First-principles data

Compound; Space group; System; Method; Result
orthorhombic PtNiSi2; Pmc21, No. 26; biaxially strained by -2.25% in the (001) plane, cell otherwise fixed; r²SCAN; "density of states at the Fermi level 0.204 states/eV per atom; energy relative to the unstrained cell 19.17 meV/atom; mean in-plane stress, positive in tension -10.84 GPa"
orthorhombic PtNi2GaAl2; Cmmm, No. 65; -; WC; density of states at the Fermi level 0.377 states/eV per atom
V5CN4; I4/m; -; PBE; density of states at the Fermi level 0.769 states/eV per atom
trigonal B2NSb; P3m1, No. 156; -; PBE; "density of states at the Fermi level 0.241 states/eV per atom; mean Fermi velocity 3.915 10⁵ m/s"
rhombohedral Ge3C; R3m, No. 160; -; GFN1-xTB (tight binding); density of states at the Fermi level 0.112 states/eV per atom
NiCu; I41/amd; -; PBE; "density of states at the Fermi level 1.038 states/eV per atom; mean Fermi velocity 1.942 10⁵ m/s"
B11 TiCu; -; -1% biaxial strain parallel to (100); WC; "density of states at the Fermi level 0.611 states/eV per atom; mean Fermi velocity 3.884 10⁵ m/s"
hexagonal Ni6BSn2; P-62m, No. 189; -; PBE; density of states at the Fermi level 0.498 states/eV per atom
orthorhombic TiMo; Cmmm, No. 65; under 4 GPa; revTPSS; "density of states at the Fermi level 1.151 states/eV per atom; mean Fermi velocity 4.523 10⁵ m/s"
W2AlNi; Pmm2; at 8 GPa; PBE+rVV10L; "density of states at the Fermi level 0.983 states/eV per atom; mean Fermi velocity 2.578 10⁵ m/s"
trigonal Zr4In2BO; P-3m1, No. 164; under 4 GPa; PBEsol; density of states at the Fermi level 0.446 states/eV per atom
hexagonal NiMoP; P-62m, No. 189; -; PBE; density of states at the Fermi level 0.903 states/eV per atom
tetragonal FeCoNi; I4mm, No. 107; under 16 GPa; LDA; "density of states at the Fermi level 1.195 states/eV per atom; mean Fermi velocity 2.706 10⁵ m/s; spin polarisation near the Fermi level -60.76 %; largest spin moment on one atom 2.300 μB"
rhombohedral BePbAs2; R3m, No. 160; -; PBE; density of states at the Fermi level 0.113 states/eV per atom
monoclinic PtIr3GeSi3; Pm, No. 6; -; LDA; density of states at the Fermi level 0.240 states/eV per atom
cubic Pb2TaTiO6; Fm-3m, No. 225; -; PBE; density of states at the Fermi level 0.278 states/eV per atom